| Crystal | Space group | experiment | Method | Remark | Formation energy [eV/atom] |
|---|---|---|---|---|---|
| La₂CoSi | R3m | - | AM05 | doubtful: it includes the strain energy of another functional's geometry | -0.49 |
| Li₂Cd₂PAs | R3m | - | TPSS | doubtful: it includes the strain energy of another functional's geometry | -0.46 |
| NaGaH | R3̄m | - | DFT-PBEsol | - | -0.16 |
| SrPt₃In₂ | P6/mmm | - | DFT (LDA) | - | -0.68 |
| Ti2PtNiAl2 | P-6m2 | - | DFT-HSE06 | doubtful: it includes the strain energy of another functional's geometry | -0.76 |
| Ti2TaNbGe4As4 | I4mm | - | TM | - | -0.63 |
| MgHfIrAl | F-43m | - | PET-MAD-S 1.6 (machine-learned potential) | - | -0.60 |
| ZrRhAuZn | I4̄m2 | - | DFT-HSE06 | doubtful: it includes the strain energy of another functional's geometry | -0.67 |
| Ti₃Mo₂ | I4/mmm | - | DFT-PBEsol | - | -0.05 |
| ZrVSn | P4/nmm | - | DFT-PBEsol | - | -0.35 |
| Au₅InGe | P4/mmm | - | DFT (LDA) | doubtful: it includes the strain energy of another functional's geometry | -0.02 |
| AgAuCdGeTe₄ | I4̄ | - | PET-MAD-S 1.6 (machine-learned potential) | - | -0.19 |
| cadmium nitride | R3̄c | Cd3N2 (Sc2O3 type, Ia-3): formation enthalpy 38.6 kcal/mol (298 K) | DFT-PBEsol | - | 0.50 |
| ordered PbS₀.₂Te₀.₈ | R3m | - | rVV10 | doubtful: it relaxed to a cell whose proportions differ from the given one's by over 8% | -0.23 |
| LiBaZnF₆ | P312 | - | mBEEF | - | -2.93 |
| ordered Ba₀.₅Ca₀.₅F₂ | I4₁/amd | - | DFT-HSE06 | - | -4.01 |
| La₅YAu₄Zn₂ | I4mm | - | DFT (LDA) | doubtful: it includes the strain energy of another functional's geometry | -0.57 |
| Al₃NPAs | Imm2 | - | revTPSS | - | -0.56 |
| Zr8AlIn | P4/m | - | DFT-r2SCAN | - | -0.20 |
| SrPtF | R-3m | - | OFR2 | doubtful: it includes the strain energy of another functional's geometry | -2.25 |
| Rb₂HgTe | Fm3̄m | - | rMS-RPBEl | - | -0.78 |
| MoW₂Co | Ama2 | - | DFT-PBEsol | - | 0.10 |
| BaAg₂Br₈ | I422 | - | DFT-r2SCAN | doubtful: it relaxed to a cell whose proportions differ from the given one's by over 8% | -0.92 |
| Ta₃Nb₂Au | P4/mmm | - | SevenNet-l3i5 (machine-learned potential) | doubtful: it relaxed to a cell whose proportions differ from the given one's by over 8% | -0.08 |
| Sr3As2 | P-3m1 | Sr3As2 (phase not stated): formation enthalpy -147.3 kcal/mol, or -1.278 eV/atom (298 K) | DFT-PBEsol | - | -1.11 |
| Sc4AuIn3 | P4/mmm | - | DFT-r2SCAN | - | -0.61 |
| ordered Ta₂Ge₀.₅Si₀.₅ | I422 | - | PET-OMat-S (machine-learned potential) | - | -0.41 |
| LaYCuZn | F4̄3m | - | DFT-HSE06 | - | -0.25 |
| thortveitite (scandium disilicate) | - | - | DFT-PBEsol | - | -3.27 |
| Sc₂PdCu₂ | I4/mmm | - | AM05 | doubtful: it includes the strain energy of another functional's geometry | -0.47 |
| Ga₅N₄Sb | I4̄m2 | - | DFT-HSE06 | - | -0.24 |
| Sc₄Zn₃Si | R3̄m | - | BLYP | doubtful: it includes the strain energy of another functional's geometry | -0.42 |